DFT results

When Ca_Ga–F_O in beta-gallium(III) oxide (lowest formation energy configuration for each q) is calculated with DD-r²SCAN (remark: not checked against measurements), the Ω_rel at q = 0 is 12.5 Å^3, the slope of the defect formation energy versus biaxial strain in the (001) plane (tensile positive) for charge state 0 is -243 meV/% and the dE_f/dε (uniaxial stress ∥ [100], tensile ε > 0, q = 0) is -54 meV/%.
We ran HSE06 on r²SCAN geometries on an O atom (bonded to 2 Ga and 2 Zn; 3.57 Å from the defect) at an O vacancy holding one H (charge +1; as H on metal; the missing O was bonded to 2 Ga and 2 Zn; nearest metals Ga at 2.2 Å, Zn at 2.4 Å, Ga at 2.4 Å, Zn at 2.6 Å and Ga at 3.5 Å) in amorphous Ga-Zn oxide (Ga:Zn = 2:1) (remark: such values missed their lab check; a learned potential made the glass) and found that its ¹⁷O C_Q is -3.00 MHz.
When an O atom (bonded to 2 In and 1 Ga; 2.89 Å from the defect) at an O vacancy holding two H (charge 0; as two H on metals; the missing O was bonded to 1 In and 2 Ga; nearest metals Ga at 1.9 Å, Ga at 2.0 Å, In at 2.5 Å, In at 3.1 Å and In at 3.3 Å) in amorphous In-Ga oxide (In:Ga = 2:1) is calculated with HSE06 on r²SCAN geometries (remark: such values missed their lab check; a learned potential made the glass; the sign means little, as η is near 1), the ¹⁷O C_Q is 5.42 MHz.
We ran hybrid DFT (HSE06) on S_Si–Se_Si in diamond cubic silicon (Fd-3m) (lowest formation energy configuration for each q) and found that its lowest principal value of the elastic dipole tensor for q = +2, EF = E_VBM (positive = expansive) is -2.2 eV, its P2 (principal elastic dipole components ordered P1 ≤ P2 ≤ P3, positive = expansive), q = +2, EF = E_VBM is -2.2 eV and its highest elastic dipole principal value for the defect with charge +2, Fermi level at the top of the valence band (expansion positive) is 15.8 eV.
When Be and Zr co-doped wurtzite GaN (25% and 25% of cation sites, respectively) (fully relaxed, single Ga24Be12Zr12N48 SQS, single domain) is calculated with r²SCAN+rVV10 (remark: not checked against measurements), the elastic stiffness coefficient c11 (Voigt notation) is 259 GPa, the elastic stiffness coefficient c12 (Voigt notation) is 133 GPa, the elastic stiffness coefficient c13 (Voigt notation) is 117 GPa, the elastic stiffness coefficient c33 (Voigt notation) is 261 GPa and the elastic stiffness coefficient c44 (Voigt notation) is 85 GPa.
When vacancy-assisted Fe migration in trinickel silicide (Pm-3m) (on the Ni sublattice, in a pair with one Ni vacancy) is calculated with RPBE on r²SCAN geometries (remark: not checked against measurements), the binding energy of the solute–vacancy pair (positive values mean binding) is 0.01 eV.
We ran hybrid DFT (HSE06) on an O atom (bonded to 1 H at 0.96 Å and 1 Ge at 1.73 Å with an angle of 117°; bonded to the added H; 2.0 Å into the amorphous GeO2 from the interface) at interstitial H (charge -1; 2.6 Å into the amorphous GeO2 from the interface) in a stack of Ge(001)–GeO2 interface (remark: one small model of the interface; atoms move off their sites; the H stays a proton, with its electrons on the stack's own atoms) and found that its IAO-derived net atomic charge q(O) in the ground state is -0.79 e.
We ran r²SCAN ΔSCF on an N atom (bonded to 6 Ti at 2.05 to 2.20 Å; bonded to the added Ti; in the electrode's outer plane) at Ti on Si's site (2.1 Å into the amorphous SiO2 from the electrode's outer plane) in a stack of amorphous SiO2 between TiN(001) electrodes with 1.7 more O per nm² (remark: atoms' shifts narrowly missed their lab check; one small model of the interface) and found that its N 1s XPS peak position in binding energy (EF = 0, calibrated to one measured peak) is 397.38 eV and its N 1s binding energy shift with respect to the average peak position within the electrode without the defect is 0.15 eV.
When a free-standing ZrO2 slab (parent phase: monoclinic P21/c, orientation: (001), cation layers: 6) (unpassivated slab, 2×1 in-plane supercell, 1 Si in place of Zr per 54 Å², dopants in the outermost cation plane) is calculated with r²SCAN+rVV10 (remark: not checked against measurements; the k-mesh can miss a band edge), the ionization potential (IP) at the face nearest the dopants is 7.87 eV, the ionization energy at the surface far from the dopants is 8.11 eV, the electron affinity of the surface near the dopants is 3.61 eV, the far-side electron affinity is 3.85 eV and the theoretical energy band gap (counting any surface states) is 4.26 eV.
We ran ωB97M-V/SMD//B3LYP-D4 on the aqueous cleavage of the Ge-Si bond of GeH2(SiH3)-SiH3 (a cluster model of SiGe) by water (2 further explicit waters, in pure water, direct path with no adduct) (remark: this method missed its lab check; ωB97M-V's barriers for Ge and SiGe are far above those from measured etch rates) and found that its largest free energy barrier at 25 °C measured from the reactants or any preceding minimum is 209.7 kJ mol⁻¹ and its decadic logarithm of the Eyring–Polanyi rate per bond in s⁻¹ at 25 °C in neat water is -23.9.
When Hf_Ge–P_Ge in hexagonal germania (charge 0, spin 1/2, about C1 symmetry, nucleus: O with 1 P at 1.53 Å and 1 Hf at 2.23 Å, 2.63 Å from the atom with the most spin) is calculated with r²SCAN on HSE06 geometries (remark: this charge is never the stable one; in a test radical the isotropic part was over 25% off the all-electron value), the ¹⁷O isotropic hyperfine coupling constant is -127 MHz and the uniaxial hyperfine constant b of the oxygen-17 nucleus (A∥ = a + 2b) is -11.0 MHz.
When the reaction Rh(CH3C(O)CHC(CH2)O)(acac)2* → Rh(acac)2* + CH3C(O)CHC(CH2)O* on Rh(111) precovered with 23.5 B per nm² (1.57 nm² cell, acac: acetylacetonate) is calculated with RPBE//rev-vdW-DF2 (remark: the surface itself rearranges; the layer rearranges into a lower form than its reference; the layer has a lower arrangement that the search missed; counts from the reactant's rearranged layer; the search may have missed a lower arrangement of the layer), the reaction barrier measured from the adsorbed reactant is 0.34 eV.